{"compound": "polar orthorhombic (Pca21) Hf₀.₅Zr₀.₅O₂ with Pb on 6.25% of the cation sites and compensating vacancies on 3.12% of the O sites", "system": "zero external stress, one special quasi-random Hf₁₅Zr₁₅Pb₂O₆₂ cell, domain-wall-free switching with interchange of the spacer and polar layers", "method": "r²SCAN+rVV10", "volume per cation site at the transition state [Å3]": 34.10, "computed bandgap energy (at the transition state) [eV]": 3.4}
{"compound": "interstitial H in amorphous In-Ga-Zn oxide (In:Ga:Zn = 4:2:3)", "system": "mean over sites", "method": "r2SCAN", "remark": "a learned potential made the glass; not checked against measurements; the RPA puts such levels lower in energy; some of its traps are shallow in r2SCAN, and may ionise in a larger cell", "E_CBM - E(+/−) [eV]": -0.96, "(+1/-1) charge transition level below the conduction band minimum, after any downhill hop in each charge state [eV]": -0.99}
{"compound": "a stack of α-In2Se3 (fourfold side down), α-In2Se3 (fourfold side up) and α-In2Se3 (fourfold side down) (bottom to top) in AbBcA BaCcB CaAbC stacking", "system": "sites lettered from the bottom, anions in capitals", "method": "LDA", "remark": "not checked against measurements", "E_VBM − E_vac (top side) [eV]": -6.394, "conduction band edge with respect to the vacuum level above the slab [eV]": -6.054}
{"compound": "polar orthorhombic (Pca21) Hf0.5Zr0.5O2 with Gd on 6.25% of the cation sites and F on 3.12% of the anion sites", "system": "stress-free, one quasi-random Hf15Zr15Gd2O62F2 cell", "method": "PBEsol", "remark": "not checked against measurements", "unit-cell parameter a [angstrom]": 5.265, "b-axis lattice constant [angstrom]": 5.057, "c-axis lattice constant [angstrom]": 5.086}
{"compound": "interstitial H near the interface of nitrided SiO2 on the polar faces of 4H-SiC", "system": "1.9 Å into the amorphous SiO2 from interface 1, the Si face, (0001), of 4H-SiC against nitrided SiO2, bonded to 1 N at charge +1, bonded to 1 Si at charge -1", "method": "TASK", "remark": "one site in one model; a metastable level in HSE06; the same calculation in HSE06 missed its lab check", "ε(0/-1) − E_VBM, 4H-SiC [eV]": 0.37}
{"compound": "a-InZnO (In:Zn = 1:2)", "system": "In atom (bonded to 5 O; to 6 O without the defect; 3.19 Å from the defect) at an O vacancy (charge +2; the missing O was bonded to 3 In and 1 Zn; nearest metals In at 2.3 Å, Zn at 2.5 Å, In at 2.7 Å, In at 3.2 Å and In at 3.3 Å)", "method": "LAK on r²SCAN geometries", "remark": "such values missed their lab check, which had only other elements; a learned potential made the glass", "QCC C_Q for In-115 [MHz]": 227}
{"compound": "N-for-W substitution in a freestanding monolayer of WSi₂N₄", "method": "r²SCAN+rVV10 with spin–orbit coupling", "remark": "such values missed their lab check", "E(−/2−) - E_VBM [eV]": 2.28, "E_CBM - E(−/2−) [eV]": -0.05, "absolute (-1/-2) transition level (vacuum level = 0) [eV]": -2.93}
{"compound": "MoHF₃⁻ + H dissociation channel of electron attachment to an isolated MoH₂F₃ molecule", "method": "ωB97M-V//ωB97X-D3(BJ)", "remark": "not checked against measurements", "0 K thermochemical threshold energy [eV]": 0.23}